Q: What does r2SCAN give for CoPd3 [I4/mmm]?
A: The D(E) averaged from about 0.2 eV below to about 0.2 eV above E_F is 0.855 states/eV per atom, the ⟨v_F⟩ is 3.401 10⁵ m/s, the spin polarisation near the Fermi level is -55.44 %, the largest local spin magnetic moment μ_spin is 2.343 μB and the orbital contribution to the magnetic moment of the most magnetic element is 0.094 μB.
As measured, CoPd3 (phase not stated) has an ordered moment of 2 μB (for Co, neutron diffraction).

Task: estimate the HSE06 result for BaAsF [Cmcm] (remark: doubtful: the k-mesh, or the interpolation on it, may be too coarse).
Answer: D(E) averaged from about 0.2 eV below to about 0.2 eV above E_F 0.195 states/eV per atom